crystal; system; expt.; method; remark; result
InGaP₂(112) [P4̄m2] [zincblende (110)]/BiFeO₃(112̄0) [R3c] interface; -; -; r2SCAN+rVV10; -; "work of separation 1.42 J/m²; shortest distance across 1.87 Å; interface dipole -0.23 eV"
P-3m1 PtSe2(0001) on R-3m RbErS2(10-14); -; -; r2SCAN+rVV10 with HSE06 band edges; "this method failed a lab check: a barrier's change between two metals on one substrate; 4f levels left out"; "electron barrier 2.32 eV; hole barrier 0.84 eV"
HfIr₃(100) [Pm3̄m]/Ba₂NF(101̄4) [R3̄m] interface; -; -; r2SCAN+rVV10; -; "shortest distance across 2.22 Å; interface dipole 3.61 eV"
Pt₃Au on an a-HfO₂ substrate; -; -; DFT-r2SCAN; "a learned potential made the glass; this method failed a lab check: effective work function on HfO₂"; effective work function 5.059 eV
Y on β-Ga2O3(001); -; -; DFT-r2SCAN; -; interface energy -6.40 J/m²
LaOCl(001) [P4/nmm]/AlGaAs₂(001) [P4̄m2] [zincblende (100)] interface; -; -; r2SCAN+rVV10; -; "work of separation 0.48 J/m²; shortest distance across 2.81 Å; interface dipole -0.24 eV"
CoOs on an a-HfO₂ substrate; -; -; DFT-r2SCAN; a learned potential made the glass; "work function of the parted electrode 4.732 eV; unrelaxed work of separation 2.420 J/m²"
Si(001)/Cd interface; -; Cd on Si: Schottky barrier for electrons = 0.78 eV (n-type Si, electrochemically deposited polycrystalline metal, I-V); r2SCAN with HSE06 band edges; -; "electron barrier 0.60 eV; hole barrier 0.52 eV"
GaN with an a-Ta₀.₈Hf₀.₂O₂.₄ overlayer; -; -; r2SCAN with hybrid band edges; a learned potential made the glass; hole barrier 1.297 eV
4H-SiC(0001)/ZrNi₂Si₂ interface; -; -; DFT-r2SCAN; -; interface energy 1.44 J/m²
Si→Te substitution at the MoSi₂(110)/Si(001) junction interface; 1.12×10¹⁴ per cm²; -; DFT-r2SCAN; "an idealized interface; this method failed its lab check"; "energy relative to the main interface site (in place of Si, in the interior of Si) 2.04 eV; energy relative to the main interface site (in place of Si, in the seventh atomic layer of Si) 1.80 eV; energy relative to the main interface site (in place of Si, in the third atomic layer of Si) 0.00 eV; energy relative to the main interface site (in place of Si, in the first atomic layer of Si) 0.25 eV; energy relative to the main interface site (in place of Si, in the interior of MoSi2) 3.10 eV"
Hg₀.₃₇₅Cd₀.₆₂₅S₀.₅₆₂₅Te₀.₄₃₇₅/Hg₀.₄₃₇₅Mg₀.₅₆₂₅S₀.₁₈₇₅Se₀.₈₁₂₅ (substrate: Hg₀.₆₈₇₅Mg₀.₃₁₂₅Se(001)); -; -; HSE06 + SOC; -; "electron barrier from the first layer into the second 0.280 eV; hole barrier from the first layer into the second 0.600 eV; computed first layer's gap 0.683 eV; computed second layer's gap 1.564 eV"
Fm-3m PaN(100) on Pnma NaMgF3(101); -; -; r2SCAN+rVV10 with HSE06 band edges; this method failed a lab check: a barrier's change between two metals on one substrate; "electron barrier 1.52 eV; hole barrier 8.09 eV"
crystalline MgW on an a-ZrO₂ substrate; -; -; DFT-r2SCAN; a learned potential made the glass; "work function of the parted electrode 3.616 eV; unrelaxed work of separation 3.185 J/m²"
Ca₅P₃O₁₂F(112̄0) [P6₃/m]/SnO₂(110) [P4₂/mnm] junction; -; -; r2SCAN+rVV10 with HSE06 band edges; -; "valence offset (film less substrate) -0.36 eV; conduction offset (film less substrate) 4.33 eV"
crystalline Os₃Ta on an a-HfSiO₄ substrate; -; -; r2SCAN with HSE06 band edges; "a learned potential made the glass; doubtful"; hole barrier 4.097 eV